1. Mn₃Al₂B₂ (Cmmm), ferromagnetic: LDA net spin moment 0.2 μ_B/atom
2. Sr₂MgPd₄Sb₃ (P4̄m2), +3.6% biaxial strain parallel to (100): PET-MAD-S 1.6 (machine-learned potential) strain-induced change in total energy 22.75 meV atom⁻¹, half-trace of the in-plane stress tensor (compression negative) 4.163 GPa
3. BaPbPCl (R3m): optB88-vdW reciprocal of the direction-averaged inverse hole effective mass 1.111 m0, arithmetic mean of the Voigt and Reuss shear moduli 15.35 GPa, Young's modulus E in the Hill approximation 39.19 GPa, stiffness matrix element C11 60.49 GPa, stiffness matrix element C12 19.24 GPa
4. In₂Al₄As₃Bi₃ (P3m1), at the lattice parameters of In₂Al₄As₃Sb₃: PET-OMAD-S+D3(BJ) (machine-learned potential) stiffness matrix element C44 18.22 GPa, Hill-averaged Poisson ratio 0.357, vL (polycrystal) 3.835 km/s, transverse wave speed cT in a polycrystalline solid 1.808 km/s, ΘD (elastic) 202.6 K